Calculated properties

- tetragonal PrCu₂Ge₂ [I4/mmm]: r2SCAN L* 75, a* 4, CIE b* -1, C* value in CIELAB color space 4
- shandite-type Ni₃In₂Se₂: r2SCAN L* 72, a* -1, CIE b* 3, C* value in CIELAB color space 3